Within PBE, T2-B2SiV5 is found to have a shear modulus of 172 GPa and a Young modulus of 411 GPa. In3La (Pm-3m, no. 221) was studied in r2SCAN, where its density equals 7.41 g/cm³, its atomisation energy per atom equals 3.37 eV/atom and its N(EF) equals 0.576 per eV per atom. Within PBE0, ThSiO4 (I41/a) is found to have a calculated bandgap of 7.6 eV. C15 HfNi2 (Fd-3m) was studied in r2SCAN, where its formation energy equals -0.5 eV/atom.